Simulation summary

| Compound | Symmetry | Functional | Cell volume per atom [Å³ per atom] |
|---|---|---|---|
| Li4CaAs2 | R-3m | r2SCAN+rVV10 | 17.8 |
| Sr₂CoFeO₆ | #139 | r²SCAN | 11.1 |